HSE06 on r²SCAN+rVV10 geometries run on w-ZnO with a 180° domain wall on (112̄0), the armchair inversion boundary, at -4% biaxial strain across the polar axis (remark: not checked against measurements; small changes of the gap are unreliable) finished: computed E_gap (of a single domain, on the supercell's k-mesh) = 2.5 eV, computed E_gap (with the walls, on the supercell's k-mesh) = 2.5 eV, valence band maximum relative to that of a single domain = 0.04 eV, conduction band minimum relative to that of a single domain = 0.06 eV
r²SCAN on r²SCAN+rVV10 geometries run on bare C54-TiSi2(001), F atom (bonded to C, and to Ti of the surface; F-C 1.57 Å, F-surface Ti 2.10 Å; one of 2 alike) of intact adsorbed hexafluorobutadiene, coverage 0.64 per nm² (remark: the thin slab distorts; the surface is metastable, as it has a lower form; at best metastable, as a reacted form is lower) finished: Q_Bader of F (ground state) = -0.63 e, net Bader charge of the core-ionized fluorine atom, core-hole charge included = -0.02 e, adsorbate Bader electron gain in the core-hole state (overstates charge transfer) = 0.83, range of initial-state F 1s core-level shifts among like atoms (max − min) = 0.38 eV
ωB97M(2)//PBE0-D3(BJ) run on gas-phase reaction CH3C(CH2)OH → CH2C(CH2)OH + H (remark: not checked against measurements) finished: ΔrH(298 K) = 381.2 kJ mol⁻¹
harmonic transition-state theory on rev-vdW-DF2 run on reaction Co(CH3CH(CH2)CH3)(tmeda)Cl* → Co(tmeda)Cl* + CH3CH(CH2)CH3* on Al/Co-terminated CoAl(110), tmeda: tetramethylethylenediamine (remark: this method missed its lab check on barriers; the barrier may be far too high, as the path may not begin at the reactant's lowest pose) finished: log10 of the backward rate constant in site⁻¹ s⁻¹ at 300 °C and unit coverages = 1.1
HSE06 on r²SCAN+rVV10 geometries run on zinc blende Al₀.₇₅Sc₀.₂₅N doped with 2.08% In on the cation sites, stress-free, one quasi-random Al35Sc12InN48 cell (remark: this method missed its lab check) finished: computed E_gap (counting any defect levels) = 4.2 eV
optB88-vdW//r²SCAN+rVV10 run on amorphous Si3N4 with 4.3 NH2 and 4.3 NH per nm², reaction N-H* + MoO2Br2 → N-MoO2Br* + HBr, 1.16 nm² cell (remark: r2SCAN+rVV10 missed its lab check on barriers; its edge-sharing tetrahedra may be unusually reactive; one patch of a glass that a learned potential made; the slab has a lower form) finished: activation barrier relative to the adsorbed state = 0.54 eV, ΔETS (vs. separated reactants) = -0.99 eV
r²SCAN+rVV10 run on F-terminated amorphous Al₂O₃ (7.2 F nm⁻²), surface O atom (bonded to Al, and to W of the adsorbate; level with the adsorbate-free surface's top heavy atom) beside intact adsorbed WF6, coverage 0.90 per nm² (remark: one small patch, and a learned potential made the glass; the surface is metastable, as it has a lower form; a bond of the surface opens) finished: r(O-Al) = 1.80 angstrom, surface–adsorbate O–W bond length = 1.79 angstrom
r2SCAN run on zinc- and zirconium-codoped wurtzite GaN, with 8.33% and 8.33% of cation sites occupied, respectively, stress-free, one quasi-random Ga40Zn4Zr4N48 cell (remark: not checked against measurements) finished: clamped static relative permittivity perpendicular to the c axis = 10.48, static dielectric constant parallel to c at constant strain, ε∥^S = 13.07
transition-state theory with Eckart tunneling on PW6B95-D3(BJ)//ωB97X-D3(BJ) run on vapor-phase ligand metathesis of WO₂Cl₂ with Zn(C₂H₅)₂ giving WO₂(C₂H₅)Cl and Zn(C₂H₅)Cl (remark: not checked against measurements; overstated, as the saddle lies below the reactants) finished: base-10 logarithm of the limiting high-pressure rate constant k∞ in cm³ molecule⁻¹ s⁻¹ at 100 °C = -15.1, base-10 logarithm of the limiting high-pressure rate constant k∞ in cm³ molecule⁻¹ s⁻¹ at 200 °C = -15.2, base-10 logarithm of the limiting high-pressure rate constant k∞ in cm³ molecule⁻¹ s⁻¹ at 300 °C = -15.3, base-10 logarithm of the limiting high-pressure rate constant k∞ in cm³ molecule⁻¹ s⁻¹ at 400 °C = -15.4
r²SCAN+rVV10//rev-vdW-DF2 run on reaction Hf(N(CH3)2)2(NH2)* → Hf(HN(CH3)2)(N(CH3)2)(NH)* on Hf/N-terminated HfN(100) (remark: the same calculation in rev-vdW-DF2 missed its lab check; the program warned about an electronic state) finished: activation energy from the adsorbed reactant = 1.25 eV
LAK + Landauer transport run on W(110)/Cu(111) (bcc/fcc) contact with an interlayer of 7 O atoms per nm², listed from the bottom up, matched at 14:18 surface cells, strained by up to 1.3%, each crystal's close-packed rows turned from the last one's by 6° (remark: the same calculation in r2SCAN missed its lab check on sharp joins of pure metals; an idealized interface) finished: RA = 1.99 fΩ m², ⟨R⟩ for electrons impinging from the bottom W lead = 54.7 %, mean electron reflectivity seen from the upper Cu = 71.6 %, ballistic Landauer conductance per unit area = 0.3174 ×10¹⁵ S/m²
PBEsol ΔSCF on r²SCAN+rVV10 geometries run on bare (1̄11) surface of monoclinic HfO₂, surface Hf atom (bonded to 6 O, and to Cl of the adsorbate; 1.4 Å below the adsorbate-free surface's top heavy atom; one of 4 alike) beside intact adsorbed HfCl4, coverage 0.76 per nm² (remark: its lab check passed, but had no case like this; partly dissociated, with a bond stretched by over 18%; its calibration, in a metal, may not carry over; less sure for a transition metal in a compound) finished: Hf 4f7/2 core-electron binding energy (CEBE) from the adsorbate-free substrate's vacuum level on a scale anchored to one measured line = 21.25 eV
r2SCAN run on an extra Al atom in amorphous SiO2 of low density, charge +1, Fermi level at mid-gap, mean over cells' lowest sites (remark: not checked against measurements; the glass is a bond-switching model) finished: formation energy in the Al-rich limit (bulk Al reference) = 1.08 eV, solution energy relative to an isolated Al atom = -2.51 eV
r²SCAN + a Boltzmann size-effect model run on ScGe2 (Cmcm), (110) top surface, current along [001], single crystal with fully diffuse surfaces (remark: not checked against measurements; its bulk resistivity comes from a calculation that missed its lab check) finished: resistivity of a 5 nm wide square wire at 295 K = 31.3 uOhm cm, resistivity of a 10 nm wide square wire at 295 K = 21.9 uOhm cm, resistivity of a 20 nm wide square wire at 295 K = 17.4 uOhm cm
r2SCAN run on amorphous 1:1:2 indium-gallium-zinc oxide, O atom (neighbours Ga at 1.85 Å (which has 4 O), Zn at 1.90 Å (4 O), Zn at 1.93 Å (3 O); 2.53 Å from the defect) with the most spin in its sphere at an O vacancy holding two H (charge +1; as two H on metals; the missing O was bonded to 1 In and 3 Zn; nearest metals Zn at 1.8 Å, Zn at 2.1 Å, In at 2.1 Å, Zn at 2.6 Å and Zn at 3.5 Å) (remark: a learned potential made the glass; this form is never the stable one in HSE06) finished: A_iso(¹⁷O) = -30.8 MHz, ¹⁷O hyperfine principal value (smallest in magnitude) = -10.2 MHz, intermediate-magnitude ¹⁷O A-tensor principal component = -10.4 MHz, ¹⁷O hyperfine principal value (largest in magnitude) = -71.7 MHz
LC-ωPBE-D3(BJ)/SMD//B3LYP-D4 run on rupture of the silicon–carbon bond of the low-k organosilicate model compound SiF₃-CH₃ by the F⁻ anion in an aqueous medium, 1 further explicit water, etchant at 1 mol/L, associative path (remark: this method missed its lab check; no saddle was found, so a constrained structure stands in for it; in ωB97M-V/SMD it lies below a neighboring minimum, so is no barrier from that side; with so few waters the separated reactants lie too high, so the etchant seems too reactive) finished: Gibbs free energy of the first transition state (Si-F bond formation) relative to the separated reactants at 25 °C = 29.5 kJ mol⁻¹
r2SCAN run on wurtzite Al₀.₆₇Sc₀.₃₃N doped with 2.08% Lu on the cation sites, stress-free, one quasi-random Al31Sc16LuN48 cell finished: clamped static relative permittivity perpendicular to the c axis = 9.55, static dielectric constant parallel to c at constant strain, ε∥^S = 13.00
harmonic transition-state theory on r²SCAN+rVV10//rev-vdW-DF2 run on reaction Co(Me-amd)2* + H* → Co(Me-amd)* + HMe-amd* on Co/Si-terminated CoSi(100), HMe-amd: N,N'-dimethylacetamidine, Me-amd: N,N'-dimethylacetamidinate (remark: the same calculation in rev-vdW-DF2 missed its lab check on barriers; the energy of spin polarization is rev-vdW-DF2's; the barrier may be too low, as DFT didn't follow the whole path; the barrier may be far too high, as the path may not begin at the reactant's lowest pose; the slab's lower magnetic state isn't used) finished: log10 k_fwd (s⁻¹ per site, unit coverages) at 200 °C = -1.1, log10 k_fwd (s⁻¹ per site, unit coverages) at 300 °C = 1.4, log10 k_fwd (s⁻¹ per site, unit coverages) at 400 °C = 3.1, log10 of the backward rate constant in site⁻¹ s⁻¹ at 300 °C and unit coverages = 5.5
ωB97M-V//ωB97X-D3(BJ) run on vapor-phase ligand metathesis of TiBr₄ with BH₃ giving TiHBr₃ and BH₂Br (remark: not checked against measurements) finished: ΔrH(298 K) = 73.3 kJ mol⁻¹, reaction Gibbs free energy (T = 100 °C, p = 1 bar) = 59.8 kJ mol⁻¹, reaction Gibbs free energy (T = 200 °C, p = 1 bar) = 55.7 kJ mol⁻¹, reaction Gibbs free energy (T = 300 °C, p = 1 bar) = 51.5 kJ mol⁻¹, reaction Gibbs free energy (T = 400 °C, p = 1 bar) = 47.3 kJ mol⁻¹
PBEsol run on iridium monosilicide (Pnma, #62), vacancies created by randomly removing Ir atoms, 6.0 per 100 lattice sites, or 12% of the Ir sites (remark: part may come from the host's own distortion) finished: rms displacement u_rms of atoms from their lattice sites = 0.16 angstrom, largest principal strain against the perfect crystal at equal volume (in any cell, uncertain by up to 2 points) = 2.1 %
rev-vdW-DF2//r²SCAN+rVV10 run on initially clean Cu(111) after adsorption of 9.1 Br atoms per nm², reaction Br(g) → Br(surface), 0.66 nm² cell (remark: r2SCAN+rVV10 missed its lab check; a rebuilt layer, which a real surface needn't reach) finished: ΔEr averaged over coverage from 0 to this value = -2.55 eV
ωB97X-D3(BJ) run on gaseous Hf(OSiF(OSiH3)2)(CH3)Cp2 finished: dipole moment = 3.62 D
rev-vdW-DF2 run on reaction Ni(Cp)* + O* → Ni(cyclo[CCHCHCHCH])* + OH* on Ni(111) (remark: this method puts whole depositions too far uphill) finished: reaction energy relative to isolated adsorbed species, without coadsorbate interactions = 0.24 eV
rev-vdW-DF2 run on elementary step CH₃N(CH₂)CH₂* + O* → CH₃N(CH)CH₂* + OH* on Mo(110) (remark: not checked against measurements) finished: reaction energy relative to isolated adsorbed species, without coadsorbate interactions = 0.73 eV